First-principles data

Formula; Symmetry; Theory; Average volume per atom [Å^3/atom]
ordered CdS0.5Se0.5; Pmn21; Stillinger-Weber (force field); 26.2